compound	space group	theory	volume [Å³/atom]
monoclinic vanadium(III) oxyfluoride	#14	r²SCAN+U	10.9